First-principles data

As measured, Ta2O5 (orthorhombic) has a density of 8.02 g/cm³ (theoretical density). As measured, Ta2O5 (rhombic) has a cohesive energy of 7.1745 eV per atom (0 K). Within r2SCAN, orthorhombic tantalum pentoxide (Ta2O5) (space group C222_1) is found to have a crystallographic density D_x of 8.57 g cm⁻³, an energy relative to competing phases of -109 meV atom⁻¹ and an E_coh of 7.39 eV per atom.

the triclinic BePtBr6 (100) surface (space group P-1) was studied in r2SCAN, where its ionization energy equals 6.88 eV.

rhombohedral TiNbC2 (space group R-3m) was studied in r2SCAN, where its volume per atom equals 10.7 A^3/atom.

the trigonal CaPb2MgTe2O12 (0001) surface (space group P-3) was studied in r2SCAN+rVV10, where its ionization potential (semilocal DFT) equals 9.25 eV and its electron affinity at the semilocal level equals 7.22 eV.

Within r2SCAN+U, Mg3CdV4F16 (space group Cmmm) is found to have a theoretical E_gap of 1.50 eV.

the rhombohedral Sb4Te7 (0001) surface (space group R-3m) was studied in r2SCAN+D4, where its work function equals 5.25 eV.

Within r2SCAN, monoclinic ScTa5C6 (space group C2/m) is found to have a compression modulus of 312 GPa.

Within the RPA on formation and cohesion (on r2SCAN's orbitals), rhombohedral Ta2MnCo3 (space group R-3m) (remark: from α-Mn and ferromagnetic hcp Co) is found to have an ACFDT-RPA formation energy of -0.16 eV per atom.

Within PBEsol, the (001) surface of ReAg6Al2 (space group I4/mmm) is found to have an E_surf of 1.06 J/m².

monoclinic YbAl2O4 (space group P2_1) was studied in HSE06, where its volume per atom equals 13.1 A^3/atom.

The (010) facet of orthorhombic indium(I) bromide (InBr) (space group Cmcm) was studied in r2SCAN+rVV10, where its E_surf equals 0.20 J/m².

Within r2SCAN+rVV10, Gd20O23(O2)7 (space group C2/m) is found to have a volume per atom of 13.5 A^3/atom.

Within r2SCAN, triclinic SrAl4SnO2(BO3)4 (space group P-1) is found to have a compression modulus of 43 GPa.

P2O5 (space group C2/c) was studied in r2SCAN, where its stabilisation energy of the self-trapped hole relative to the delocalised hole equals 1.17 eV and its single-particle level of the hole polaron measured from the VBM equals 2.76 eV.

Ga2BAs3O12 (space group P63/m) was studied in r2SCAN, where its formation enthalpy equals -1.69 eV per atom.

Within the study of doping limits (r2SCAN+rVV10, against HSE06's band edges), tetragonal LiZn2InS4 (space group I-4) is found to have a Fermi-level limit for hole doping, measured upward from the top of the valence band of 0.95 eV and an E_CBM − E_pin for n-type doping of 0.54 eV.

Cs2HfTa3O9F3 (space group P-43m) was studied in r2SCAN, where its shear modulus of elasticity equals 65 GPa and its tensile modulus equals 162 GPa.

Ti9In3O2 (space group C2/m) was studied in r2SCAN, where its net magnetic moment μ equals 0.00 μB per atom.

orthorhombic decafluorobiphenyl (C12F10) (space group Fdd2) was studied in r2SCAN+rVV10, where its shear modulus of elasticity equals 6 GPa and its tensile modulus equals 16 GPa.

triclinic SrV4O10 (space group P-1) was studied in r2SCAN+U, where its shear modulus of elasticity equals 46 GPa and its tensile modulus equals 119 GPa.

Within r2SCAN+rVV10, tetragonal RbGa3 (space group I-4m2) is found to have a crystallographic density D_x of 5.05 g cm⁻³, an energy relative to competing phases of -52 meV atom⁻¹ and an E_coh of 2.71 eV per atom.

In the lab, Dy2O3 (Ia-3) shows a Young's modulus of 170.5 GPa (ceramic, pore-free). In the lab, Dy2O3 (Mn2O3 type, Ia-3) shows a shear modulus of 64.4 GPa (polycrystal, 298 K, resonance). Within r2SCAN, B-type dysprosium oxide is found to have a shear modulus of elasticity of 71 GPa and a tensile modulus of 186 GPa.

NaSr7Zn8O16 (space group Cm) was studied in r2SCAN, where its formation enthalpy equals -2.19 eV per atom.

Within r2SCAN+rVV10, the hexagonal CsSc4Zr3N8 (0001) surface (space group P-6m2) is found to have a work function of 1.79 eV.